r²SCAN gives O vacancy with added F near the amorphous Al2O3/amorphous SiO2 interface (0.5 Å into the a-SiO2 from interface 1) (remark: one site in one model; a lower state of another sort isn't counted; includes a wider rearrangement of the stack; not checked against measurements) a binding energy (positive if bound) relative to interstitial F 4.7 Å into the amorphous SiO2, Fermi level at the VBM of amorphous Al2O3 of 5.08 eV.